First-principles data

With rev-vdW-DF2//r2SCAN+rVV10, we obtain for the reaction O-[C4H12NSi]* + MoCl5 → O-MoCl4* + [C4H12NSi]Cl* at a full inhibitor layer of bis(dimethylamino)dimethylsilane (bound by SiMe2(NMe2)2 + H* → SiC4H12N* + C2H7N; 1.9 per nm²), less one molecule per cell, on native-oxide model for ruthenium consisting of a disordered RuO2 layer on Ru(0001) with 3.8 OH per square nanometre (supercell area of 1.57 nm²) (remark: not checked against measurements; a lower path may exist; from a constrained structure, not a true saddle; its electronic state is in doubt; one patch of a glass that a learned potential made) a TS energy relative to separated reactants of 2.36 eV and an activation barrier from the adsorbed state of 5.06 eV.

With DFT-PBEsol, we obtain for (La, Ta)-codoped t-HfO2 (P42/nmc) with dopants on 6.25% and 6.25% of cation sites, respectively (in-plane cell vectors of the polar phase's (001) plane scaled by 0% biaxial strain, own orientation of lowest energy, one special quasi-random Hf28La2Ta2O64 cell) (remark: not checked against measurements; the tetragonal cell is distorted, and is tetragonal only on average) an orientationally averaged ε∞ of 5.14.

With rev-vdW-DF2, we obtain for the reaction chain-C6* → 2 CCC* on Mo(321) (chain-C6: a chain of bare carbon atoms) (remark: this method missed its lab check) an energy barrier for the surface reaction from the adsorbed initial state of 0.90 eV.

With rev-vdW-DF2, we obtain for the band of the Hf-O stretch of O bonded to two Al and Hf (mixed with the skeletal bend at Al bonded to six O; Al-O stretch of O bonded to two Al and Hf; one mode per cell) at the reacting site after the step O-HfCl3* + H2O → O-HfCl2(OH)* + HCl (earlier: HfCl4 binds at O-H and loses Cl as HCl) on hydroxylated α-Al2O3(0001) surface with 15.3 bridging OH groups per nm² (simulation cell of 1.4 nm²) (remark: such values missed their lab check in r2SCAN+rVV10; the product may have lower forms) a harmonic vibrational frequency of 748 cm-1.

With optB88-vdW//r2SCAN+rVV10, we obtain for the reaction pyridine → C5H4N* + H* (by C-H scission, with the H going to the surface's N) on bare TiN(100) (1.16 nm² cell) (remark: r2SCAN+rVV10 missed its lab check on barriers; its electronic state is in doubt) an activation barrier from the adsorbed state of 1.23 eV and a TS energy relative to separated reactants of 0.16 eV.

Calculations on an ordered monolayer of the thiol C10H5F17S (R-SH → RS* + ½ H2, R = 1H,1H,2H,2H-perfluorodecyl) on bare Ru(0001) (2.27 molecules per nm², 1 per cell) with r2SCAN+rVV10 on rev-vdW-DF2 geometries (remark: this kind of calculation missed its lab check; such changes were mostly too negative) yield a change in work function after coating (Δφ) of -0.37 eV.

With rev-vdW-DF2, we obtain for SiH2N(CH3)2 adsorbed on Si-terminated IrSi(011) (axes b < a < c) (remark: some starts fell apart, so it may be short-lived) a shortest adsorbate-to-substrate N–Si bond distance of 1.96 Å, a shortest adsorbate-to-substrate Si–Ir bond distance of 2.31 Å, a shortest silicon-silicon bond from adsorbate to surface of 2.81 Å, a shortest adsorbate-to-substrate H–Ir bond distance of 1.79 Å, an internal C-N bond length of the adsorbate of 1.49 Å and an internal N-Si bond length of the adsorbate of 1.91 Å.

Calculations on tungsten at the coincidence-lattice interface of molybdenum (110) with the tantalum-terminated (0001) face of WC-type TaN (areal solute density 1/1.05 nm⁻², commensurate 15:14 surface cells, θ = 0.4°, ε(TaN) = 1.4%, -0.7%) with RPBE (remark: the same calculation in r2SCAN missed its lab check; an idealized interface, with no sites tried inside the TaN) yield a change in Griffith work of interfacial separation per solute atom (Rice-Wang, negative if embrittling), solute on the TaN fracture surface of 1.54 eV.

With r2SCAN+rVV10, we obtain for InMe3 adsorbed on Si0.5Ge0.5(100)-(2×1), with one Cl on each dimer atom (coverage 0.82 per nm², reacted: split into InCH3Cl (with Cl from the surface, on Si) and C2H6 (unbound), 2 In-C bonds opened and 1 C-C bond formed) (remark: not checked against measurements; one random arrangement of the alloy; other products may be lower) an adsorption energy with surface reaction, referenced to the gas-phase molecule (exothermic negative) of -1.83 eV.

With rev-vdW-DF2 on r2SCAN+rVV10 geometries, we obtain for the reaction Si-C + NH3 → Si-NH2 + H-C of one molecule with one Si-C bond in a-SiBCN (8 at.% H, Si28B24N54C8H10 supercell) (scissile bond of 1.93 Å chosen to give a low-energy transition structure, attacked Si center bearing 3 N and 1 C, departing C bearing 2 B and 2 Si, angled 95°, 112° and 129° from that bond) (remark: the same calculation in r2SCAN+rVV10 missed its lab check on reaction energies; the glass is a bond-switching model; this glass's gap and easiest reactions may be those of defects) a reaction energy ΔE referenced to the isolated molecule and the bare glass, negative if favorable of -0.23 eV.

Calculations on the reaction Mo(CO)5* + H2 → Mo(CO)4(H2)* + CO on amorphous Ta2O5 surface with 4.7 OH groups per nm² after chemisorption of Mo(CO)6 as Mo(CO)5* with elimination of CO (A = 1.27 nm², P = 10 Pa) with transition-state theory on ωB97M-V//r2SCAN+rVV10 (remark: not checked against measurements; one patch of a glass that a learned potential made; the adsorbed and transition states count from slightly different forms of the surface; the ligand could probably leave far faster unaided; the reference surface relaxed to a lower form; the saddle may be that of another motion; the slab has a lower form) yield a lg(r_net / s⁻¹) per site, competing pathways excluded, T = 150 °C of -3.2, a lg(r_net / s⁻¹) per site, competing pathways excluded, T = 250 °C of -1.5, a lg(r_net / s⁻¹) per site, competing pathways excluded, T = 350 °C of -0.3 and a lg(r_net / s⁻¹) per site, competing pathways excluded, T = 450 °C of 0.6.

Calculations on Ti-substituted Hf site in an a-HfO2 layer stack contacted by TiN(001) electrodes (2.1 Å from the outermost atomic plane of the electrode at interface 1, coordinated by 1 N and 5 O, 8.6×10¹³ cm⁻²) with DFT-PBEsol (remark: one site in one model) yield an electrons donated by the defect to the electrode (Bader) of -0.33 and a net atomic charge of Ti from Bader analysis of 1.98 e.

With r2SCAN-D4/SMD//B3LYP-D4, we obtain for the aqueous cleavage of the Si-O bond of Si(OSiH3)(OH)2-OSiH3 (a cluster model of SiO2) by water (helped by HF) (3 further explicit waters, etchant at 1 mol/L, an alternative to the lowest path found, associative path) (remark: this method missed its lab check) an effective activation Gibbs energy at 25 °C (maximum rise above the lowest preceding minimum, reactants included) of 83.1 kJ/mol.

With PBEsol on HSE06 geometries, we obtain for a missing In atom in bixbyite In2O3 (space group Ia-3) (charge +2, spin 3/2, on the In site with 6 O at a mean 2.19 Å, about C2 symmetry, nucleus: In with 6 O at 2.15 to 2.24 Å, 4.79 Å from the atom with the most spin) (remark: a lower, rearranged state exists; the state is in doubt; the ground state is unsure; not a gapped ground state in this method; the sign means little, as η is near 1) a quadrupolar coupling constant CQ of ¹¹⁵In of -80.7 MHz.

With ωB97M-V//ωB97X-D3(BJ), we obtain for the gas-phase dissociation InMe(NEt2)⁻ → In(NEt2)⁻ + CH3 (remark: not checked against measurements) an E_diss at 0 K of 2.34 eV.

With DFT-r2SCAN, we obtain for Zn-Ta co-doped wurtzite GaN with 8.33% Zn and 4.17% Ta on the cation sites (no applied stress, one quasirandom Ga42Zn4Ta2N48 supercell, lowest-energy route found for polarity inversion of 48 f.u., path unconstrained) (remark: not checked against measurements) an energy barrier to polarisation reversal, ΔEb of 108.2 meV per formula unit.

With DFT-r2SCAN, we obtain for GaAs (space group F-43m) (relaxed [111] tensile loading at a fixed hydrostatic pressure of 4 GPa, with the pressurized crystal as the stress and strain reference) an ε_trans along [1-10] at ε_axial = +15% of -2.0 %, an ε_trans along [1-10] at ε_axial = +17.5% of -2.0 %, an ε_trans along [1-10] at ε_axial = +20% of -2.0 % and an ε_trans along [1-10] at ε_axial = +22.5% of -1.9 %.

Calculations on near-interfacial H_i defect in an a-HfO2/a-Al2O3 stack (distance to interface 2 = 1.4 Å, in a-Al2O3, CN(O) = 1 at q = +1, CN(Hf) = 2 at q = -1, EF - E_VBM(a-HfO2) = 0, μ referenced to H2 molecules) with HISS (remark: one site in one model; the H stays a proton, with its electrons on the stack's own atoms; not checked against measurements) yield a ΔHf (q = 0) of 1.84 eV.

With HSE06 on r2SCAN+rVV10 geometries, we obtain for a rutile TiO2 supercell (8 formula units) with 4 Al and 4 Sb substituting for Ti atoms (space group P-421m, lowest-energy configuration sampled, fully relaxed at zero pressure) (remark: not checked against measurements) a calculated energy gap of 3.69 eV.

With DFT-r2SCAN, we obtain for an In atom (bonded to 6 O; 3.94 Å from the defect) at an O vacancy holding one H (charge +1; as H on metal; the missing O was bonded to 1 Ga and 2 Zn; nearest metals Ga at 1.5 Å, Zn at 2.0 Å, Zn at 2.6 Å, Ga at 2.9 Å and Ga at 2.9 Å) in amorphous InGaZnO4 cooled from the melt at 3 K/ps (remark: such values missed their lab check, which had only other elements; a learned potential made the glass; includes a lasting rearrangement of the glass) a C_Q (e²qQ/h) of ¹¹⁵In of -254 MHz and a quadrupole asymmetry parameter η of 0.38.

Calculations on Cu in an interstitial position in AlAs with DD-RSH-CAM (remark: a lower state may be missing; this method missed its lab check) yield a highest stable charge state of 1 e and a minimum stable charge state of 0.00 e.

With ωB97M-V//ωB97X-D3(BJ), we obtain for gaseous MoS3 (name: molybdenum trisulfide) a Mo 4d weight in the excess-electron MO of the relaxed anion of 71 %, a Mo 5s weight in the excess-electron MO of the relaxed anion of 16 %, a S 3p weight in the excess-electron MO of the relaxed anion of 12 % and a r_rms of the extra electron's orbital in the relaxed anion of 1.5 Å.

Calculations on near-interface regular Al–O bond, a-Al2O3 on a-InGa3Zn2O8 (0.1 Å into the amorphous InGa3Zn2O8 from interface 1, total charge 0, reaction: among the atoms of Al-O + H2, a step that breaks In-O and H-H and forms In-H, Zn-O and O-H) with r2SCAN + harmonic transition-state theory (remark: one path at one site in one model; a more direct path may be much lower; only H's modes are counted; no tunnelling; not checked against measurements) yield a hydrogen-to-deuterium isotope effect on the forward reaction rate at 125 °C of 3.0 and a hydrogen-to-deuterium isotope effect on the forward reaction rate at 400 °C of 2.3.

With optB86b-vdW, we obtain for a 4-layer WSe2 slab in the AbA CaC AcA CaC stacking configuration (site letters run upward through the stack, cations lowercase and anions uppercase) (remark: not checked against measurements) a lattice parameter fixed to that of the isolated monolayer of 3.297 Å, an interlayer adhesion energy per interface of 25.19 meV/Å², a Δφ (electrostatic potential in vacuum, above minus below) of 50.5 mV and a P_2D (out of plane, positive upward) of 0.447 pC/m.

With DFT-PBEsol, we obtain for As in an interstitial position in diamond (C) (q = +1, 2 unpaired spins) (remark: from a small supercell, whose images affect the defect strongly) a 5th shortest As–C interatomic distance of 1.98 Å and an As–C stretching force constant for the 5th nearest C atom of 7.6 eV/Å².

Calculations on gaseous Zr(NMe2) (name: (dimethylamido)zirconium) with ωB97X-D3(BJ) (remark: a ground state's spin is unsure) yield a zero-point energy of 2.219 eV.

With HSE06 (partly with r2SCAN force constants) + T-matrix and Boltzmann transport, we obtain for H in an interstitial position in Ge (1E20 defects/cc, defect charge -1, free-carrier scattering off) (remark: the same calculation in r2SCAN missed its lab check on dopants that give free carriers; from a small supercell, whose images affect the defect strongly) a phonon thermal conductivity at 300 K including only the defect's force-constant perturbation and not its mass of 47.7 W/m-K.

Calculations on an adlayer of NiCp on Si-terminated NiSi2(111) (A = 1.15 nm²) with optB88-vdW//rev-vdW-DF2 (remark: not checked against measurements; lies above a mixture of thinner and denser layers in rev-vdW-DF2) yield a mean formation energy per adsorbate at 4.3 per nm², against Ni(s), CH4(g) and H2(g) of 5.51 eV.

With DFT-r2SCAN, we obtain for Be on C's site in 4H-SiC (space group P63mc) (on the quasi-cubic site of C, net spin 2 μB at charge +2 and 3 μB at charge +1, in a metastable form at charge +2) (remark: it has rearranged away from the named sites; one charge is never the lowest (negative U); one vibration describes it poorly; such values missed their lab check) a S (q = +2, from the q = +1 geometry) of 15, an effective harmonic phonon energy of the q = +2 potential energy curve in the +2/+1 configuration coordinate diagram of 51 meV, a S (q = +1, from the q = +2 geometry) of 15, an effective harmonic phonon energy of the q = +1 potential energy curve in the +2/+1 configuration coordinate diagram of 76 meV and an emission bandwidth at 0 K for electron capture by a center of charge +2 of 0.29 eV.

Calculations on an ordered monolayer of the alkyne C14H26 (R-C≡CH → RCC* + ½ H2, R = dodecyl) on pristine Cu(111) (3.64 × 10¹⁴ molecules/cm², 1 per cell) with optB88-vdW on rev-vdW-DF2 geometries (remark: not checked against measurements; noisy by about 0.05 eV) yield a work function of the surface without the monolayer of 5.08 eV.

With rev-vdW-DF2 with spin-orbit coupling, we obtain for an antiparallel HfS2/ZrS2 heterobilayer with AbC AcB stacking (HfS2 on top) (stacking notation starts at the bottom, capitals mark anions, common in-plane lattice imposed on the layers) (remark: not checked against measurements) a VBM at Γ relative to the vacuum level above of -6.434 eV, a fraction of the VBM probability density in layer 1 from the bottom of 67 %, a fraction of the VBM probability density in layer 2 from the bottom of 33 %, a CBM energy at the M point referenced to the top-surface vacuum level of -5.453 eV, a layer 1 character of the conduction-band minimum (bottom layer = 1) of 99 % and a layer 2 character of the conduction-band minimum (bottom layer = 1) of 1 %.

Calculations on a single interstitial Cu atom in a-Y2Si2O7 (EF = (E_VBM + E_CBM)/2) with DD-PBE0 on r2SCAN geometries (remark: not checked against measurements; a learned potential made the glass) yield a most stable charge state of 1 e.